First-principles data

Calculations on an N atom (in C2H9N2Si; bonded to 2 H and Si; accepting an H bond from O, donating an H bond to O) of the adsorbed product of the step O-SiH(NMe2)2* + NH3 → O-SiH(NH2)(NMe2)* + HNMe2 (earlier: SiH(NMe2)3 binds at O-H and loses NMe2 as HNMe2) on α-cristobalite SiO2(101) with 4.9 Q³ silanols/nm² (at a coverage of 0.61/nm²) with r²SCAN+rVV10 (remark: the product may have lower forms) yield a shortest N–H bond length of 1.01 angstrom, a distance from N to its farthest bonded H neighbor of 1.02 angstrom, a d(N–Si) of 1.73 angstrom, a d(H···A) of the H-bond accepted from O of 1.81 angstrom, a H···A contact length of the donated hydrogen bond (A = O) of 2.19 angstrom and a height along the surface normal, measured from the adsorbate-free slab's topmost heavy atom of 1.3 angstrom. With r²SCAN+rVV10, we obtain for an N atom (bonded to 2 H and C, and to Zr of the surface; donating an H bond to O) of intact adsorbed BuNH2 on hydroxylated monoclinic ZrO2(-111), with 4.5 bridging OH per nm² (coverage 0.75 per nm²) (remark: a bond of the surface opens) a shortest N–H bond length of 1.02 angstrom, a distance from N to its farthest bonded H neighbor of 1.03 angstrom, a d(N–C) of 1.48 angstrom, a N–Zr(surf) bond length of 2.40 angstrom, a H···A contact length of the donated hydrogen bond (A = O) of 1.89 angstrom and a height along the surface normal, measured from the adsorbate-free slab's topmost heavy atom of 1.0 angstrom.